Computed values

Ca:HfO2 in the antipolar Pbca phase, 6.25 cation% Ca, with compensating V_O on 3.12% of O sites, in-plane lattice fixed to the polar phase's (111) plane at +2% biaxial strain, most stable orientation of this phase, one Hf30Ca2O62 special quasirandom structure by DFT (LDA) (remark: not checked against measurements) -> calculated bandgap energy (counting any defect levels) 3.7 eV
cubic Sc2O3 (Ia-3), Ca migration by the interstitial mechanism, path: the lowest for long-range travel, charge +2 by DFT-PBEsol (remark: not checked against measurements) -> migration energy barrier 2.15 eV, volume of migration, defined as +∂E_m/∂p 5.4 Å3, strain derivative of the migration barrier for biaxial strain in the (001) plane (tensile positive), minimum over orientations -184 meV/%, rate of change of the diffusion barrier with equibiaxial tensile strain in the (001) plane, highest value over orientations 5 meV/%, smallest signed change in migration barrier per unit tensile strain over all orientations, uniaxial stress along [110] -138 meV/%, maximum strain derivative of the migration barrier over orientations, uniaxial stress along [110] (tensile strain positive) 73 meV/%
the aqueous cleavage of the Mo-O bond of MoO2(OH)-OMoO2OH (a cluster model of MoO3) by OH⁻, 6 further explicit waters, etchant at 1 mol/L, hydrolysis by ωB97M-V/SMD//B3LYP-D4 (remark: this method missed its lab check; includes the metal's uptake of water; the metal may hold too few waters; forms with a further bridge, which can be much lower, were left out) -> relative Gibbs energy of the pre-reactive complex (25 °C, separated reactants as zero) -100.1 kJ mol⁻¹, activation free energy ΔG‡ for breaking the Mo-O bond at 25 °C (referenced to infinitely separated reactants) -58.8 kJ mol⁻¹, Gibbs free energy of the product complex relative to the separated reactants at 25 °C -75.0 kJ mol⁻¹
ZnO (P6_3mc, #186), wurtzite phase, under uniaxial tensile stress in the [10-11] direction by RPBE (remark: the same calculation in r2SCAN missed its lab check) -> ideal tensile strength (first maximum of the true stress) 17.0 GPa
amorphous In-Ga mixed oxide with a molar In-to-Ga ratio of 3:1, O atom (bonded to 2 In and 2 Ga at 1.84 to 2.43 Å), non-defective cell, melt-quench realization 7 by HSE06 on r²SCAN geometries (remark: such values missed their lab check; a learned potential made the glass) -> C_Q (e²qQ/h) of ¹⁷O -3.81 MHz
hydrogen-terminated silicon (110) with one Si-H bond per top-layer atom, etch step (*Si)(*SiH)2Si• + HF(g) → (*Si)(*SiH)2SiF + H(g) (the dangling bond taking F from HF), lateral cell size: 1.25 nm² by r²SCAN+rVV10 -> interatomic distance between the newly bonded Si and F atoms in the product 1.62 angstrom
bare TiN(100), surface Ti atom (bonded to 5 N, and to Cl of the adsorbate; 0.1 Å above the adsorbate-free surface's top heavy atom; one of 2 alike) beside the adsorbed product of the step TiCl3* → TiCl2* + Cl* (earlier: TiCl4 dissociates at its bond to Cl), coverage 0.86 per nm² by r²SCAN ΔSCF on r²SCAN+rVV10 geometries (remark: its lab check passed, but had no case like this; the product may have lower forms) -> ΔE_B(Ti 2p3/2) relative to the substrate line 0.59 eV, ΔBE_initial(Ti 2p3/2) vs. substrate peak 0.65 eV, core-hole screening contribution to the Ti 2p3/2 BE shift relative to the substrate signal -0.06 eV
amorphous phase of In-Ga-Zn-O with 10:1:1 cation stoichiometry, O atom (bonded to 3 In and 1 Zn; 3.52 Å from the defect) at interstitial H (charge +1; as a hydroxyl; nearest metals Ga at 2.4 Å, In at 2.6 Å, In at 2.8 Å, In at 2.9 Å and Zn at 3.2 Å) by DFT-r2SCAN (remark: not checked against measurements; a learned potential made the glass; includes a lasting rearrangement of the glass; without the cell's charged background, about 0.2 eV higher per unit of positive charge; with the core hole its sign may differ) -> O 1s binding energy shift in the initial-state approximation, relative to the O mean in the pristine film -0.37 eV, initial-state O 1s core-level shift (CLS) from the same atom's binding energy in the pristine structure -0.09 eV
α-quartz SiO2 (P3_221, #154), Zr_{Si}-F_{O} complex, charge 0, spin 1/2, about C1 symmetry, nucleus: Si with 4 O at 1.61 to 1.62 Å, 4.83 Å from the atom with the most spin by DFT-HSE06 (remark: this charge is never the stable one; the isotropic part lacks core polarization) -> smallest-magnitude principal value of the ²⁹Si hyperfine tensor -35.8 MHz, ²⁹Si principal hyperfine coupling constant (intermediate in magnitude) -35.8 MHz, largest-magnitude principal component of A(²⁹Si) -41.6 MHz
interstitial F at the coincidence interface of Al-terminated θ-CuAl2(001) with Ta-terminated WC-type TaN(0001), one solute atom per 1.08 nm², matched at 3:15 surface cells, rotated by 15°, TaN strained by 0.1% and -3.7% by DFT-PBEsol (remark: not checked against measurements; an idealized interface, with no sites tried inside the TaN) -> energy of the solute at its most stable segregation site minus that at an interstitial site in bulk CuAl2 -0.64 eV
amorphous phase of In-Ga-Zn-O with 1:4:1 cation stoichiometry, O atom (bonded to 2 In and 2 Ga at 1.89 to 2.47 Å), non-defective cell, melt-quench realization 4 by DFT-r2SCAN (remark: such values missed their lab check; a learned potential made the glass) -> C_Q (e²qQ/h) of ¹⁷O 1.78 MHz, electric field gradient asymmetry parameter 0.41
monoclinic ZrO2 (P2_1/c, #14), Li_{Zr} defect, charge -2, spin 1/2, about C1 symmetry, nucleus: Zr with 7 O at 2.05 to 2.25 Å, 2.23 Å from the atom with the most spin by DFT-HSE06 (remark: this charge is never the stable one) -> e²qQ/h (⁹¹Zr) -26.4 MHz, asymmetry parameter η 0.16, spin-up minus spin-down electron count in the atom's Voronoi cell -0.013 electrons, net s-electron spin within the atom's projector augmented-wave sphere -0.003 electrons, local p-channel spin population (PAW-sphere projection) -0.001 electrons, atomic d spin population ρ_d (PAW sphere) -0.010 electrons
reaction Ta((CH3)3CN)(HN(CH3)2)N* → Ta((CH3)3CN)N* + HN(CH3)2* on N-terminated ε-TaN(10-11) by harmonic transition-state theory on r²SCAN+rVV10//rev-vdW-DF2 (remark: the same calculation in rev-vdW-DF2 missed its lab check on barriers; the barrier may be far too high, as the path may not begin at the reactant's lowest pose; the saddle is mainly another motion than the bond's breaking) -> log10 of the forward rate constant in s⁻¹ at 200 °C -0.3, log10 of the forward rate constant in s⁻¹ at 300 °C 2.1, log10 of the forward rate constant in s⁻¹ at 400 °C 3.8, log10(k_rev/s⁻¹) at 300 °C, per site at unit coverages 2.1
SiH3Cl on the Si-terminated (111) facet of TiSi2 (C54 structure) after preadsorption of 10.3 CH3 per nm², periodic surface cell of 1.36 square nanometres by optB88-vdW//rev-vdW-DF2 (remark: the same calculation in rev-vdW-DF2 missed its lab check on clean surfaces; the surface itself rearranges; the layer rearranges into a lower form than its reference; the layer has a lower arrangement that the search missed; may include a further rebuilding of the surface) -> binding energy to the surface (negative if bound) -0.39 eV
hydroxylated monoclinic HfO2(001), with 7.6 bridging OH per nm², band of the Hf-Cl stretch of Cl bonded to Hf (the higher in wavenumber of 2 such; one mode per cell) at the reacting site before the step O-H* + O-HfCl3* → (O)2HfCl2* + HCl (earlier: HfCl4 binds at O-H and loses Cl as HCl; one surface proton had also moved), 1.1 nm² cell by rev-vdW-DF2 -> mean length of the bonds involved in the stretch 2.380 angstrom
clean Rh(111), reaction Et* → CH2=CH2* + H* (ligand's decomposition on a metal; following C2H6 → Et* + H), 0.99 nm² simulation cell by rev-vdW-DF2//r²SCAN+rVV10 (remark: not checked against measurements; its electronic state is in doubt; r2SCAN+rVV10's magnetism here may be an artefact) -> Δ_rE -0.26 eV, reaction energy for forming the product at the most favourable site found -0.35 eV
orthorhombic (Pca2_1) HfO2(001) ferroelectric capacitor with W(110) electrodes at zero bias, 8 cation planes thick, bcc W strained to fit the film, abrupt single-domain model, polarization counted from cubic fluorite, with 1/2 N added for each outermost cation at its top interface, polarized away from the top interface, planes counted from the interface that the polarization points away from by r²SCAN+rVV10 (remark: not checked against measurements) -> layer-projected DOS at the Fermi energy, cation layer 7 0.0085 per eV per cation, layer-projected DOS at the Fermi energy, cation layer 8 0.24 per eV per cation
vapor-phase ligand metathesis of InH2F with SiH4 giving InH3 and SiH3F by ωB97M-V//ωB97X-D3(BJ) -> Eckart tunneling coefficient of the highest-lying transition state at 100 °C 1.1, Eckart tunneling coefficient of the highest-lying transition state at 200 °C 1, Eckart tunneling coefficient of the highest-lying transition state at 300 °C 1, Eckart tunneling coefficient of the highest-lying transition state at 400 °C 1
corundum (Al2O3), Mn_{Al} defect, charge -1, spin 5/2, about C3 symmetry, nucleus: Al with 6 O at 1.85 to 1.99 Å, 3.41 Å from the atom with the most spin, mean of 3 alike by DFT-HSE06 (remark: the isotropic part lacks core polarization) -> smallest-magnitude principal value of the ²⁷Al hyperfine tensor 0.96 MHz, intermediate-magnitude principal value of the ²⁷Al hyperfine tensor 1.06 MHz, aluminum-27 A-tensor principal value with the largest magnitude 2.70 MHz
SiIN(CH3)2* → N(CH3)2* + SiI* on Si/Ti-terminated Ti5Si3(0001) by rev-vdW-DF2 (remark: this method missed its lab check; the program warned about an electronic state) -> E_a from the adsorbed reactant 1.12 eV
amorphous Ga-Zn oxide (Ga:Zn = 1:5), O atom (bonded to 4 Zn; 3.21 Å from the defect) at an O vacancy holding one H (charge -1; as H on metal; the missing O was bonded to 2 Ga and 1 Zn; nearest metals Ga at 1.6 Å, Zn at 2.0 Å, Ga at 2.9 Å, Zn at 3.0 Å and Zn at 3.3 Å) by DFT-r2SCAN (remark: not checked against measurements; a learned potential made the glass; metals trap two of the electrons, and in HSE06 such forms are almost never as stable as charge +1; without the cell's charged background, about 0.2 eV higher per unit of positive charge; with the core hole its sign may differ) -> O 1s binding energy shift in the initial-state approximation, relative to the O mean in the pristine film 0.22 eV, initial-state O 1s core-level shift (CLS) from the same atom's binding energy in the pristine structure -0.07 eV
a single V adatom on V(110) by transition-state theory on RPBE with PBEsol's prefactor (remark: the same calculation in r2SCAN+rVV10 missed its lab check on barriers; functionals disagree on its spin; the slab's magnetism may be an artefact) -> Γ_hop per path in the easiest direction at 25 °C 4.6e+10 s⁻¹, Γ_hop per path in the easiest direction at 100 °C 1e+11 s⁻¹
RuSi (Pm-3m, #221), In impurity, element-rich limits at μ_i = μ_i(pure element) or where a vacancy formation energy reaches zero, other compounds neglected by RPBE on r²SCAN geometries (remark: not checked against measurements) -> equilibrium activation energy for diffusion by the interstitial mechanism, relative to its most stable site (Ru-rich limit) 9.04 eV, equilibrium activation energy for diffusion by the interstitial mechanism, relative to its most stable site (Si-rich limit) 8.57 eV
amorphous Ga-Zn oxide (Ga:Zn = 1:2), O atom (bonded to 4 Zn; 3.11 Å from the defect) at an O vacancy (charge +2; the missing O was bonded to 2 Ga and 2 Zn; nearest metals Zn at 2.1 Å, Ga at 2.2 Å, Ga at 2.5 Å, Zn at 2.6 Å and Zn at 3.1 Å) by DFT-r2SCAN (remark: not checked against measurements; a learned potential made the glass; includes a lasting rearrangement of the glass; without the cell's charged background, about 0.2 eV higher per unit of positive charge; with the core hole its sign may differ) -> O 1s binding energy shift in the initial-state approximation, relative to the O mean in the pristine film 0.15 eV, initial-state O 1s core-level shift (CLS) from the same atom's binding energy in the pristine structure 0.10 eV